Simulation summary

Calculations on CoO (10-10) [P63mc, no. 186] (9.3 Å film) with r2SCAN meta-GGA (remark: not the ground state) yield a magnetic moment of 1.42 Bohr magnetons per atom.